SrPb(OH)2Br2 (space group Cm)
functional: HSE06
calculated least direct gap: 4.22 eV
calculated band gap with spin-orbit coupling: 3.76 eV
calculated least direct gap with spin-orbit coupling: 3.84 eV